Calculated properties

| formula | system | theory | remark | result |
|---|---|---|---|---|
| transfer of N(CH₃)₂ from adsorbed Mo(N(CH₃)₂)(NH) to the Mo/N-terminated β-Mo₂N(001) surface to leave adsorbed Mo(NH) | - | harmonic transition-state theory on RPBE//rev-vdW-DF2 | - | log10 of the forward rate constant in s⁻¹ (200 °C) -6.5; log10 of the forward rate constant in s⁻¹ (300 °C) -3.1; log10 of the forward rate constant in s⁻¹ (400 °C) -0.8 |
| I transfer to the surface (SiH₂I₂* → SiH₂I* + I*) on the Si-terminated (112) slab of tetragonal MoSi₂ with a preadsorbed O layer of 12.1 atoms nm⁻² | 1.24 nm² cell | harmonic transition-state theory on rev-vdW-DF2 | this method missed its lab check on clean surfaces' barriers; the surface itself rearranges; the layer has a lower arrangement that the search missed; the barrier may be too high, as the path starts above the reactants' lowest state; the layer rearranges into a higher form than its reference, and a lower one may exist; may include a further rebuilding of the surface | log10 of the forward rate constant in s⁻¹ (200 °C) -24.8; log10 of the forward rate constant in s⁻¹ (300 °C) -18.3; log10 of the forward rate constant in s⁻¹ (400 °C) -13.7; log10 of the backward rate constant in s⁻¹ (300 °C, per site at unit coverages) -20.1 |
| the reaction RuF5* → RuF4* + F* on Ru(0001) | - | harmonic transition-state theory on optB88-vdW//rev-vdW-DF2 | the same calculation in rev-vdW-DF2 missed its lab check on barriers | log10 of the forward rate constant in s⁻¹ (200 °C) 10.3; log10 of the forward rate constant in s⁻¹ (300 °C) 10.9; log10 of the forward rate constant in s⁻¹ (400 °C) 11.2; log10 of the backward rate constant in s⁻¹ (300 °C, per site at unit coverages) 6.2; log10 of the reaction probability per collision from the gas (300 °C) 0.0 |
| reaction hfac* + O* → CF3C(O)CC(CF3)O* + OH* on Cu(111) | hfac: hexafluoroacetylacetonate | harmonic transition-state theory on rev-vdW-DF2 | this method missed its lab check on barriers | log10 of the forward rate constant in s⁻¹ (200 °C, per site at unit coverages) 6.3; log10 of the forward rate constant in s⁻¹ (300 °C, per site at unit coverages) 7.3; log10 of the forward rate constant in s⁻¹ (400 °C, per site at unit coverages) 8.1; log10 of the backward rate constant in s⁻¹ (300 °C, per site at unit coverages) 5.8 |
| reaction Rh(C2H4)2(acac)* → Rh(C2H4)(acac)* + C2H4* on Rh(211) | acac: acetylacetonate | harmonic transition-state theory on rev-vdW-DF2 | this method missed its lab check on barriers; DFT didn't follow the whole path | log10 of the forward rate constant in s⁻¹ (200 °C) 10.5; log10 of the forward rate constant in s⁻¹ (300 °C) 11.1; log10 of the forward rate constant in s⁻¹ (400 °C) 11.5; log10 of the backward rate constant in s⁻¹ (300 °C, per site at unit coverages) -3.5; log10 of the reaction probability per collision from the gas (300 °C) 0.0 |
| AlHCl* → AlH* + Cl* on Ir(111) | - | harmonic transition-state theory on optB88-vdW//rev-vdW-DF2 | the same calculation in rev-vdW-DF2 missed its lab check on barriers; a bond is so stretched that an adsorbate may be little more than its pieces; the barrier may be far too high, as the path may not begin at the reactant's lowest pose | log10 of the forward rate constant in s⁻¹ (200 °C) -1.6; log10 of the forward rate constant in s⁻¹ (300 °C) 0.9; log10 of the forward rate constant in s⁻¹ (400 °C) 2.7 |
| CNH* → CN* + H* on Mo(110) | - | harmonic transition-state theory on r2SCAN+rVV10//rev-vdW-DF2 | the same calculation in rev-vdW-DF2 missed its lab check on barriers | log10 of the forward rate constant in s⁻¹ (200 °C) 4.3; log10 of the forward rate constant in s⁻¹ (300 °C) 5.8; log10 of the forward rate constant in s⁻¹ (400 °C) 7.0; log10 of the backward rate constant in s⁻¹ (300 °C, per site at unit coverages) -2.3 |
| CH₂CNCH* → CH₂CNC* + H* on the Al-terminated RuAl(100) surface | - | harmonic transition-state theory on r2SCAN+rVV10//rev-vdW-DF2 | the same calculation in rev-vdW-DF2 missed its lab check on barriers; the program warned about an electronic state; the barrier may be far too high, as the path may not begin at the reactant's lowest pose | log10 of the forward rate constant in s⁻¹ (200 °C) -0.7; log10 of the forward rate constant in s⁻¹ (300 °C) 1.9; log10 of the forward rate constant in s⁻¹ (400 °C) 3.7; log10 of the backward rate constant in s⁻¹ (300 °C, per site at unit coverages) 8.1 |
| AlF₂I* → AlFI* + F* on the Al-terminated Al₃Ti(110) surface | - | harmonic transition-state theory on rev-vdW-DF2 | this method missed its lab check on barriers | log10 of the forward rate constant in s⁻¹ (200 °C) 6.5; log10 of the forward rate constant in s⁻¹ (300 °C) 7.6; log10 of the forward rate constant in s⁻¹ (400 °C) 8.5; log10 of the backward rate constant in s⁻¹ (300 °C, per site at unit coverages) 11.4; log10 of the reaction probability per collision from the gas (300 °C) 0.0 |
| reaction Si2* → 2 Si* on Si-terminated IrSi(011) (axes b < a < c) | - | harmonic transition-state theory on optB88-vdW//rev-vdW-DF2 | the same calculation in rev-vdW-DF2 missed its lab check on barriers | log10 of the forward rate constant in s⁻¹ (200 °C) 11.0; log10 of the forward rate constant in s⁻¹ (300 °C) 11.3; log10 of the forward rate constant in s⁻¹ (400 °C) 11.5; log10 of the backward rate constant in s⁻¹ (300 °C, per site at unit coverages) 8.9 |
| *Sc(CH₃)Br₂ + *H → *ScBr₂ + *CH₄ on the mixed Al/Sc-terminated Al₃Sc(111) surface | - | harmonic transition-state theory on RPBE//rev-vdW-DF2 | the saddle is only one stage's, and another may be higher; DFT didn't follow the whole path | log10 of the forward rate constant in s⁻¹ (200 °C, per site at unit coverages) 5.5; log10 of the forward rate constant in s⁻¹ (300 °C, per site at unit coverages) 6.9; log10 of the forward rate constant in s⁻¹ (400 °C, per site at unit coverages) 7.8; log10 of the backward rate constant in s⁻¹ (300 °C, per site at unit coverages) 4.1 |
| the reaction cyclo[C(CHC)CHCHCHCH]* → CHCHCHCHCCHC* on Ni(111) | - | harmonic transition-state theory on rev-vdW-DF2 | this method missed its lab check on barriers | log10 of the forward rate constant in s⁻¹ (200 °C) 4.5; log10 of the forward rate constant in s⁻¹ (300 °C) 6.0; log10 of the forward rate constant in s⁻¹ (400 °C) 7.1; log10 of the backward rate constant in s⁻¹ (300 °C) 11.0 |
| the reaction CH3CH(CH3)NH* → CH3CH(CH3)N* + H* on Al/Ni-terminated NiAl(110) | - | harmonic transition-state theory on r2SCAN+rVV10//rev-vdW-DF2 | the same calculation in rev-vdW-DF2 missed its lab check on barriers | log10 of the forward rate constant in s⁻¹ (200 °C) 5.8; log10 of the forward rate constant in s⁻¹ (300 °C) 7.1; log10 of the forward rate constant in s⁻¹ (400 °C) 8.0; log10 of the backward rate constant in s⁻¹ (300 °C, per site at unit coverages) 3.2 |
| elementary step Co(CH₂CHCH₂)* + H* → Co* + CH₃CHCH₂* on CoSi₂(111) with Si termination | - | harmonic transition-state theory on r2SCAN+rVV10//rev-vdW-DF2 | the same calculation in rev-vdW-DF2 missed its lab check on barriers; the saddle is only one stage's, and another may be higher; DFT didn't follow the whole path | log10 of the forward rate constant in s⁻¹ (200 °C, per site at unit coverages) -3.0; log10 of the forward rate constant in s⁻¹ (300 °C, per site at unit coverages) -0.4; log10 of the forward rate constant in s⁻¹ (400 °C, per site at unit coverages) 1.5; log10 of the backward rate constant in s⁻¹ (300 °C, per site at unit coverages) 4.3 |
| breakdown of CHC already adsorbed on Ni/Si-terminated NiSi(111) into CH* and adsorbed C | - | harmonic transition-state theory on rev-vdW-DF2 | this method missed its lab check on barriers; the saddle has no imaginary mode on a rigid slab; the surface itself rearranges; the barrier may be too low, as DFT didn't follow the whole path | log10 of the forward rate constant in s⁻¹ (200 °C) -3.4; log10 of the forward rate constant in s⁻¹ (300 °C) -0.5; log10 of the forward rate constant in s⁻¹ (400 °C) 1.5 |
| Ta(CH₃)(NH)Cl₂_ad + H_ad → Ta(NH)Cl₂_ad + CH₄_ad on TaN(10-11) (ε phase, N-terminated) | - | harmonic transition-state theory on r2SCAN+rVV10//rev-vdW-DF2 | the same calculation in rev-vdW-DF2 missed its lab check on barriers; the barrier may be far too high, as the path may not begin at the reactant's lowest pose | log10 of the forward rate constant in s⁻¹ (200 °C, per site at unit coverages) -3.8; log10 of the forward rate constant in s⁻¹ (300 °C, per site at unit coverages) -0.8; log10 of the forward rate constant in s⁻¹ (400 °C, per site at unit coverages) 1.3; log10 of the backward rate constant in s⁻¹ (300 °C, per site at unit coverages) 1.1 |